First-principles data

[rev-vdW-DF2] HfZrC2 (P4/mmm), (110) surface, 9.2 Å film (remark: doubtful: it includes the strain energy of another functional's geometry): surface formation energy = 2.01 J/m²
[PBE] Ge1 Mo1 Si1 (I4mm), (100) facet, 8.2 Å thick layer: E_vac − EF = 4.71 eV
[PBE+D3(BJ)] S1 Se1 W1 (R3m): unit cell dimension a = 3.219 Å, c-axis lattice parameter = 18.62 Å, density = 8.788 g cm⁻³, average nearest-neighbor distance ⟨dNN⟩ = 2.452 Å, average interlayer spacing = 6.207 Å
[PBEsol] Pd1 Se2 (Pa-3), (001) facet, 6.3 Å thick layer: surface formation energy = 0.33 J/m²
[PBE] fluorite-type CoSi2 (Fm-3m), (111) facet, 18.4 Å thick layer: calculated band gap Eg = 0.00 eV
[MACE-MPA-0 (machine-learned potential)] ordered In0.25Ga0.75Sb (R3m), Se dopant on a Sb site (site 2 of 4), site fraction 1/16: ΔE_sub = -0.24 eV
[PW91] ordered TiSi0.5Ge0.5 (C2/m) (remark: doubtful: it includes the strain energy of another functional's geometry): ΔHf = -0.47 eV per atom
[PBEsol] Al3 Th1 (P6_3/mmc): V/N = 20.8 Å³/atom
[r2SCAN] ordered In0.25Ga0.75Te (I-42m) (remark: doubtful: the cell and its end members may not have kept one structure): energy relative to the composition-weighted average of InTe and GaTe in their I4/mcm forms = 31.35 meV atom⁻¹
[r2SCAN] As1 Fe1 Na1 (P4/nmm), (100) facet, 5.9 Å thick layer (remark: doubtful: it includes the strain energy of another functional's geometry): surface formation energy = 1.06 J/m²
[LDA] Ge1 O6 Si2 (C222) (remark: doubtful: it includes the strain energy of another functional's geometry): energy relative to the composition-weighted average of SiO2 and GeO2 in their P6422 forms = 5.781 meV atom⁻¹
[SevenNet-0 (machine-learned potential)] GeWO5 (Pmc21): compression modulus = 34 GPa